Calculated properties

Formula; Symmetry; Case; experiment; Functional; Calculated smallest direct gap [eV]
P4O3S3; C2; -; -; PBE+D3(BJ); 2.338
ScGaO3; P63/mmc; -; -; r2SCANh; 4.567
InSbSe2Te; R3m; lattice parameters set to BiSbSe2Te values; -; r2SCAN+D3(BJ); 1.126
Zn4SSeTe2; Amm2; -; -; PBE0; 2.317
HfZrO4 (hafnium zirconate); P-4m2; -; -; HSE06; 6.125
zinc-blende ZnS; F-43m; -; band gap 3.66 eV (zincblende, 300 K, direct); GW (G0W0@PBE); 3.376
ZrHf3O8; Cmmm; [001]–[100] shear strain: +3.6%; -; PBE0@PBE; 6.365
Al4PAs3; Pmm2; -; -; HSE06@PBE; 2.080